First-principles data

formula  system  theory  remark  result
(10-10)-cut slab of B4 (wurtzite, P63mc) AlN with 6 cationic layers and vacuum on both sides  (2×1) surface cell of 31 Å², 2 NH3 adsorbed per side  one-shot HSE06 on r²SCAN+rVV10 orbitals and geometries  this method missed its lab check; sensitive to the arrangement of H; the k-mesh can miss a band edge  IP (bulk VBM, average of both sides) 6.51 eV
vacuum-separated HfO2 (101) slab containing 6 cation planes and constructed from the tetragonal structure (space group P42/nmc)  indexed on a 3.6 × 3.6 × 5.2 Å cell, 1×2 cell, bare, doped with 2 Y for Hf and 1 O vacancy per 89 Å² cell, dopants in the middle layers  one-shot HSE06 on r²SCAN+rVV10 orbitals and geometries  not checked against measurements; the doped film is only metastable; the k-mesh can miss a band edge  ionization energy of the surface with the higher vacuum level 7.80 eV; ionization potential (IP) at the face with the lower vacuum level 7.60 eV; EA (higher-vacuum-level surface) 2.03 eV; electron affinity of the surface with the lower vacuum level 1.83 eV; computed electronic band gap (counting any surface states) 5.8 eV
(10-10)-cut slab of B4 (wurtzite, P63mc) GaN with 6 cationic layers and vacuum on both sides  (2×1) surface cell of 33 Å², 2 HF adsorbed per side  one-shot HSE06 on r²SCAN+rVV10 orbitals and geometries  this method missed its lab check; sensitive to the arrangement of H; the k-mesh can miss a band edge  IP (bulk VBM, average of both sides) 8.52 eV
vacuum-separated HfO2 (100) slab containing 2 cation planes and constructed from the non-centrosymmetric orthorhombic structure (space group Pca2_1)  polar axis along c, 2 H2O adsorbed on each surface per 25 Å² cell  one-shot HSE06 on r²SCAN+rVV10 orbitals and geometries  not checked against measurements; sensitive to the arrangement of H; the k-mesh can miss a band edge  mean IE of the two faces 7.12 eV; electron affinity χ (two-surface average) 0.85 eV; computed electronic band gap (counting any surface states) 6.3 eV
unsupported (100) nanosheet comprising 8 cationic layers of m-ZrO2 (P21/c)  bare surfaces  one-shot HSE06 on r²SCAN+rVV10 orbitals and geometries  not checked against measurements; the k-mesh can miss a band edge  mean IE of the two faces 8.26 eV; electron affinity χ (two-surface average) 3.15 eV; computed electronic band gap (counting any surface states) 5.1 eV
a free-standing (101) film of 6 cation layers cut from polar orthorhombic (Pca21) Hf0.5Zr0.5O2  polar axis c, Hf and Zr in alternate planes, with 1 × (F⁻ added on the positive face and O replaced by F on the negative face) per 37 Å² cell  one-shot HSE06 on r²SCAN+rVV10 orbitals and geometries  not checked against measurements; the k-mesh can miss a band edge  ionisation potential at the positive polar surface 7.88 eV; ionization energy of the negative polar surface 8.20 eV; P+ surface electron affinity 2.57 eV; EA of the negatively polarized surface 2.90 eV; computed electronic band gap (counting any surface states) 5.3 eV
free-standing (11-20) film of 8 cation layers cut from hexagonal (P-3m1) La2O3  indexed with a = 3.9 Å, b = 3.9 Å, c = 6.1 Å, no adsorbates  r²SCAN+rVV10  not checked against measurements; the k-mesh can miss a band edge  mean IE of the two faces 4.08 eV; electron affinity χ (two-surface average) 0.92 eV; computed electronic band gap (counting any surface states) 3.2 eV
substrate-free (001) film of beta-Ga2O3 (C2/m) made up of 6 cationic layers  lattice allowed to relax in the film plane, areas evaluated as cut, nothing adsorbed, axes of the 12.2 × 3.0 × 5.8 Å cell  one-shot HSE06 on r²SCAN+rVV10 orbitals and geometries  this method missed its lab check; the k-mesh can miss a band edge  IP (bulk VBM, average of both sides) 10.57 eV
a free-standing (112) film of 6 cation layers cut from anatase (I41/amd) TiO2  with 1 NH3 taken up on each face per 29 Å² cell  one-shot HSE06 on r²SCAN+rVV10 orbitals and geometries  this method missed its lab check; sensitive to the arrangement of H; the k-mesh can miss a band edge  IP (bulk VBM, average of both sides) 6.96 eV
freestanding (101)-oriented rutile SnO2 (P42/mnm) film 6 cation layers thick  biaxially strained by +2%, no adsorbates  one-shot HSE06 on r²SCAN+rVV10 orbitals and geometries  this method missed its lab check; the k-mesh can miss a band edge  IP (bulk VBM, average of both sides) 8.54 eV
unsupported (-111) nanosheet comprising 6 cationic layers of m-Hf0.5Zr0.5O2 (P21/c)  Hf and Zr in alternate planes, bare, doped with 2 Gd for Hf and 1 O vacancy per 44 Å² cell, dopants in the second cation layer  r²SCAN+rVV10  not checked against measurements; includes a move of the O vacancy to the surface; the k-mesh can miss a band edge; 4f levels left out  ionisation energy at the face closer to the dopants 6.47 eV; ionization energy at the surface far from the dopants 6.81 eV; EA (surface nearest the dopants) 2.40 eV; surface electron affinity on the side of the slab furthest from the dopant atoms 2.75 eV; computed electronic band gap (counting any surface states) 4.1 eV